First-principles data

r2SCAN run on BaTe3O7 in P2_1/c finished: lattice contribution to the thermal conductivity along a at room temperature (Boltzmann transport, r2SCAN functional) = 1.12 W m-1 K-1, lattice thermal conductivity along the b axis at room temperature (BTE, r2SCAN) = 0.94 W m-1 K-1, c-axis lattice thermal conductivity at room temperature from the Boltzmann transport equation with r2SCAN = 1.21 W m-1 K-1, MFP below which phonons contribute 50% of κ_lat at room temperature (r²SCAN, BTE) = 10.3 nm, isotopically pure average lattice thermal conductivity at room temperature (r2SCAN, BTE) = 1.04 W m-1 K-1, 4ph scattering rate Γ_4ph normalised by the total rate for heat-carrying modes at room temperature (BTE with r2SCAN force constants) = 10.6 %
HSE06 run on O-form P2O5 finished: κ_ph(300 K) along a from HSE06 Boltzmann transport calculations = 5.34 W m-1 K-1, b-axis lattice thermal conductivity at room temperature (HSE06, phonon BTE) = 3.26 W m-1 K-1, HSE06 lattice thermal conductivity κ_lat in the c direction at room temperature from the phonon Boltzmann equation = 2.65 W m-1 K-1, thermal-conductivity-weighted median phonon mean free path at room temperature from HSE06 BTE calculations = 6.2 nm, Tr(κ_L)/3 of the isotope-pure crystal at room temperature from the phonon Boltzmann equation with HSE06 = 3.75 W m-1 K-1, relative weight of the four-phonon channel in the scattering of phonons that carry heat, from HSE06-based Boltzmann transport at room temperature = 31.2 %
HSE06 run on Sr3TaAs3O in Pnma finished: computed band gap = 1.86 eV
r2SCAN run on MgZr3C2 in P6_3/mmc finished: density = 5.18 g/cm³, energy relative to competing phases = 21 meV/atom, cohesive energy = 6.38 eV/atom, total density of states (TDOS) at E_F = 0.46 per eV per atom
r2SCAN run on TiTaAl6 in P4/mmm, (1 1 2) face finished: γ_surf = 1.74 J/m2
PBEsol run on wurtzite LaN, temperature: 300 finished: lattice thermal conductivity along the most conductive direction at room temperature from the Boltzmann transport equation with PBEsol = 29.61 W m-1 K-1, κ_l,avg (300 K, isotopically pure, BTE, PBEsol) = 24.53 W m-1 K-1, PBEsol-BTE ratio of four-phonon to total scattering for heat-transporting modes at room temperature = 4.5 %, MFP above which phonons contribute half of κ_L at room temperature from the Boltzmann transport equation with PBEsol = 54.1 nm, κ_lat (a axis, 300 K, PBEsol BTE) = 21.98 W m-1 K-1, κ_L along b at room temperature (BTE, PBEsol) = 21.98 W m-1 K-1
r2SCAN run on SrNb5Se8 in C2/m finished: density = 6.68 g/cm³, energy relative to competing phases = 110 meV/atom, cohesive energy = 4.99 eV/atom, total density of states (TDOS) at E_F = 0.25 per eV per atom
r2SCAN+rVV10 run on Tb2SbN in P4/nmm finished: density = 8.31 g/cm³, energy relative to competing phases = 57 meV/atom, total density of states (TDOS) at E_F = 0.08 per eV per atom
PBEsol run on Mn2Co3Si in P63/mmc finished: modulus of rigidity = 120 GPa, E-modulus = 300 GPa
r2SCAN+rVV10 run on As5Se8 in F-43m finished: heat of formation = -0.04 eV/atom
r2SCAN with the gap of G₀W₀@r2SCAN, with independent particles run on Mg3V2O8 in Cmce, gap: G0W0, wavelength: 193, period: 100, width: 30, height: 150 finished: 193 nm refractive index (RI) of the film = 2.77, film extinction coefficient at 193 nm = 0.79
PBEsol run on Fe8Co2Ga in R3m finished: minimum eigenvalue of the electron-phonon resistivity tensor ρ_e-ph at room temperature = 14.75 μΩ·cm, average current spin polarisation with electron–phonon scattering alone = 82 %, unsigned mean current spin polarisation with phonon scattering alone = 82 %, maximum spin polarization of the phonon-limited current over all directions = 83 %
Boltzmann equation in r2SCAN+rVV10 run on AgInTeSe in I212121 finished: off-diagonal share of the lattice thermal conductivity at room temperature from r2SCAN Boltzmann transport = 15.25 %, ratio of κ_L in the most conductive direction to that in the least conductive at room temperature (Boltzmann transport, r²SCAN) = 1.21, minimum principal component of κ_ph(300 K) from the BTE at the r²SCAN level = 0.63 W m-1 K-1, average frequency-normalised phonon linewidth at room temperature (Boltzmann transport, r2SCAN) = 6.56 %, Tr(κ_L)/3 at room temperature from DFT (r2SCAN) and the Boltzmann transport equation = 0.69 W m-1 K-1
r2SCAN run on Zr2Ta2C3 in R-3m finished: modulus of rigidity = 169 GPa, E-modulus = 412 GPa
HSE06 run on ZnInCl3 in P1 finished: computed direct band gap = 4.02 eV
Boltzmann equation in the hybrid HSE06 run on Mg3CdO4 in Pmn21 finished: relative weight of the Wigner coherence term in κ_lat at room temperature (BTE with the HSE06 hybrid functional) = 1.36 %, ratio of κ_L along the most conductive direction to that along the least conductive at room temperature (Boltzmann transport, HSE06) = 1.26, lattice thermal conductivity along the least conductive direction at room temperature (BTE, HSE06) = 20.47 W m-1 K-1, HSE06 mean relative line width of the phonon modes at room temperature from the Peierls-Boltzmann equation = 0.71 %, directionally averaged HSE06 κ_L at room temperature = 22.7 W m-1 K-1
r2SCAN run on Fe3CoB4 in Pm, (0 1 2) face finished: γ_surf = 2.13 J/m2
LDA run on V3B2 in P4/mbm finished: reflectance at a wavelength of 58.4 nm from time-dependent density functional theory = 33.3 %, reflectance at a wavelength of 30.4 nm from time-dependent density functional theory = 0.47 %, inverse absorption coefficient α⁻¹ at 58.4 nm from time-dependent density functional theory = 7.2 nm, inverse absorption coefficient α⁻¹ at 30.4 nm from time-dependent density functional theory = 17.7 nm
r2SCAN run on BaOs4Sb12 skutterudite finished: volume = 24.5 Å3/atom
r2SCAN+U run on CaNi2(O2)(PO4)2 in C2/m finished: bulk modulus B = 76 GPa
r2SCAN run on CaGaP in Pnma, (0 1 1) face finished: WF = 2.70 eV
AMSET without the carriers' screening of phonons (r2SCAN's bands fitted to HSE06's, with spin-orbit coupling) run on sulvanite Cu3NbTe4 in P-43m finished: thermoelectric power from AMSET for 10¹⁹ electrons/cm³ at 600 K = -505 μV K⁻¹, polar optical phonon scattering rate of electrons in the pure crystal at 600 K = 23.2 per ps
PBEsol run on pyrite CuS2 finished: logarithmically averaged phonon energy ħω_log = 19.2 meV, London penetration depth λ_L in the clean limit = 55 nm, coherence length ξ of the defect-free superconductor = 358 nm, superconducting gap anisotropy on the Fermi surface = 29 %, λ⟨ω²⟩ = 287 meV²
r2SCAN run on Sc4Zn in I4/mmm finished: computed band gap = 0.00 eV